Within DFT-r2SCAN, the Σ61 (954)[-111] symmetric tilt grain boundary in fcc Cu (remark: a lower structure may exist) is found to have a d_min(Cu-Cu) of 2.32 Å.